{"formula": "Sn2Si3", "sg": "Cm", "case": "biaxial ε∥ = -2%, (001) plane", "xc": "GFN1-xTB (tight binding)", "strain energy [meV atom⁻¹]": 6.798, "average of the two in-plane principal stresses (tension taken as positive) [GPa]": -1.997}